Formula & Space group & Theory & Density of states within about 0.4 eV of the Fermi level [states/eV per atom] & Spin polarisation near the Fermi level [%] & Largest spin moment on one atom [μB] \\
\hline
Fe7Pt8Co & Cmmm & PBE & 0.791 & -36.78 & 2.938 \\